First-principles data

formula	space group	theory	N(EF) [per eV per atom]
IrRu5Cr2	Amm2, orthorhombic	r²SCAN	0.57
Zn2Pd4Ca	Fmmm, orthorhombic	r²SCAN	0.27
IrCr2B2	Immm, orthorhombic	r²SCAN	0.46
Pd2PuSi2	I4/mmm, tetragonal	r²SCAN	0.85
Ga9Rh2Ba	P6/mmm, hexagonal	r²SCAN	0.15
Ta2Mn3Se8	Pbam, orthorhombic	r²SCAN	0.20
La3Pt2Cu2Ge4	Immm	r²SCAN	0.66
Ni9Zr2Sc	P4/mmm, tetragonal	r²SCAN	0.35
Al5Zn3	P4/mmm, tetragonal	r²SCAN	0.33
Ti3TaGe2C2	P3m1	r²SCAN	0.40
Fe6ScGe4	R-3m, rhombohedral	r²SCAN	0.26
Ti2ZrHfN4	P2/m, monoclinic	r²SCAN	0.39
Pt2Rh3Ti4	C2/m, monoclinic	r²SCAN	0.59
Pd8Sb2As	C2/m, monoclinic	r²SCAN	0.30
Sc4Fe2In5	P2/m	r²SCAN	0.63
VCr2Ru5	Fmm2	r²SCAN	0.92